Simulation summary

PtTi2Ba4O10 (Cmce), neutral Ti vacancy, vs. pure elements, 34 atoms/cell
functional: PBE
E_form: 12.28 eV

Ga2NP (P3m1), neutral antisite Ga on the P sublattice, vs. pure elements, 36 atoms/cell
functional: PET-OMAD-S (machine-learned potential)
E_form: 1.82 eV